According to PBEsol, Sr substituting for Na in NaCrF6 (Fm-3m) (1 in 4) (remark: doubtful: the average over energy may be far from the value at the Fermi level itself, and can even change the other way) has a density of states within about 0.4 eV of the Fermi energy of 0.502 states/eV per atom.
According to r2SCAN, Se substituting for B in AlB2-type TaB2 (P6/mmm) (1 in 16) has a ΔE_sub of 8.05 eV.
According to r2SCAN, the (001) surface of Au2Sn (I4/mmm) (12.7 Å film) has a work function φ of 4.55 eV.
According to r2SCAN, the (110) SrLaAuGe surface (F-43m, #216) (10.6 Å film) has a specific surface energy of 0.70 J m⁻².
According to PBEsol, neutral V_{Ge} (site 7 of 8) in Ge8SiC (Imm2, #44) (50-atom cell) has a density of states within about 0.4 eV of the Fermi energy of 0.142 states/eV per atom.
According to r2SCAN, the (110) surface of CaSn2S5 (P-1) (7.7 Å film) has an ionization potential of 6.51 eV.
At the PBEsol level, a (10-10) slab of Y2Pt4InAl (about 8 Å thick, with Ni for the outermost Pt) shows a mean nearest-neighbour distance of 2.518 angstrom, a thickness between the outermost atoms of 5.765 angstrom and a nearest-neighbour distance from a substitution site to the rest of the slab of 2.446 angstrom.
At the LDA level, neutral Mg_{Cd} (site 2 of 2) in Mg3Cd2Zn3S8 (Pm, #6) (32-atom cell) shows a theoretical maximum bandgap in the neighbourhood of the Fermi energy of 1.785 eV and a theoretical gap between the highest occupied and lowest unoccupied levels of 1.785 eV.
According to HSE06, neutral As_{Sb} in Ga4PAs2Sb (P-42m, #111) (32-atom cell, from the pure elements) has a defect formation enthalpy ΔHf of -0.70 eV.
At the r2SCAN+rVV10 level, wurtsalt ZnZrN2 (P3m1, #156) shows an atomic volume of 12.2 Å³ per atom.
According to MS-PBEl, neutral V_{As} (site 1 of 4) in Al3As2Sb (Pm, #6) (48-atom cell) has a theoretical maximum bandgap in the neighbourhood of the Fermi energy of 0.308 eV and a theoretical gap between the highest occupied and lowest unoccupied levels of 0.000 eV.
At the r2SCAN level, the (110) half-Heusler HfRhAs surface (10.6 Å film) shows a theoretical band gap Eg of 0.00 eV.
According to rev-vdW-DF2, the (100) LaPt2ZnSi surface (P4/nmm, #129) (8.4 Å film) has a work function φ of 3.85 eV.
At the r2SCAN+D3(BJ)-ATM level, the (100) ScHfTaO6 surface (P42nm, #102) (9.6 Å film) shows an electron affinity χ of 3.93 eV.
According to r2SCAN, N substituting for O in KScO2 (P63/mmc) (1 in 16) has an a-axis lattice constant of 3.225 angstrom, a c lattice constant of 12.20 angstrom, a mean distance between the dopant and its 3 nearest neighbours of 2.196 angstrom and a per-atom volume change ΔV/V0 of 0.796 %.
According to mBEEF, Mg4In3 (P63/m, #176) has a density of states within about 0.4 eV of the Fermi energy of 0.405 states/eV per atom.
According to LDA, TaCl3Br (C2/m, #12) (remark: doubtful: it relaxed to a cell whose proportions differ from the given one's by over 8%) has a bulk modulus K of 34 GPa.
According to LDA, the (10-11) surface of Ca3Mg4Y2 (P-3m1) (12.9 Å film) has a density of states within about 0.2 eV of the Fermi energy of 1.227 states/eV per atom.
At the MACE-MPA-0+D3(BJ) (machine-learned potential) level, the (10-11) BaTa2O6 surface (P-31m, #162) (10.7 Å film) shows a specific surface energy of 0.80 J m⁻².
According to MACE-MPA-0 (machine-learned potential), a neutral Cu vacancy in K2CuIrH6 (P-3m1) (60-atom cell, from the pure elements) (remark: doubtful: the cell's symmetry or starting geometry may have kept it from a lower structure) has a defect formation enthalpy ΔHf of 0.21 eV.
According to rev-vdW-DF2, Cu4Sb4Se3STe4 (Pm, #6) has an atomic volume of 25.6 Å³ per atom.
At the TM level, neutral V_{Ir} (site 1 of 3) in Sr2Ir4AlGe3 (P-4m2, #115) (30-atom cell, from the pure elements) (remark: doubtful: it includes the strain energy of another functional's geometry) shows a defect formation enthalpy ΔHf of 1.79 eV.
According to HSE06, the (001) YAgS2 surface (P-421m, #113) (12.2 Å film) has a theoretical band gap Eg of 2.75 eV.
At the r2SCAN level, Ca2Au3Bi (P6/mmm, #191) (remark: doubtful: the k-mesh, or the interpolation on it, may be too coarse) shows an a-axis lattice constant of 9.664 angstrom and a c lattice constant of 3.581 angstrom.
At the r2SCAN0 level, MgCoF5 (C2/c) (remark: not the ground state) shows a theoretical maximum bandgap in the neighbourhood of the Fermi energy of 5.476 eV, a theoretical gap between the highest occupied and lowest unoccupied levels of 5.476 eV and a largest atomic spin magnetic moment of 3.360 μ_B.
According to r2SCAN+D3(BJ), Sn_{Sb} in Al4As3Sb (Amm2, #38) (1 in 4) has a theoretical maximum bandgap in the neighbourhood of the Fermi energy of 0.544 eV and a theoretical gap between the highest occupied and lowest unoccupied levels of 0.000 eV.
At the HSE06 level, neutral V_{Mg} in MgLaCuZn (F-43m, #216) (32-atom cell, from the pure elements) (remark: doubtful: it includes the strain energy of another functional's geometry) shows a defect formation enthalpy ΔHf of 1.77 eV.
According to MACE-MPA-0 (machine-learned potential), Mo_{W} in Ta2W (C2/m, #12) (1 in 12) has a ΔE_sub of -0.15 eV.
According to PBEsol, Zn substituting for Ge in GeSe2 (I-42d) (1 in 10) (remark: doubtful: the moment doesn't fit the electron count, so bands are partly filled on this k-mesh) has a total magnetic moment per cell of 1.064 μ_B and a largest atomic spin magnetic moment of 0.093 μ_B.
At the r2SCAN level, the (11-20) Ga4AlAs3Sb2 surface (R3m, #160) (8.3 Å film) shows a mean nearest-neighbour distance of 2.500 angstrom, a slab thickness d between the centres of the outermost atoms of 7.317 angstrom and a shortest interatomic contact of 2.424 angstrom.
According to r2SCAN+SOC, Ba substituting for Sc (8-fold site) in Sc5Si3 (P63/mcm) (1 in 20) has a ΔE_sub of 3.40 eV.
At the OFR2 level, Co8AlB3 (P422, #89) shows a density of states within about 0.4 eV of the Fermi energy of 0.933 states/eV per atom, a spin polarisation of the electronic states near the Fermi level of -55.41 % and a largest atomic spin magnetic moment of 1.204 μ_B.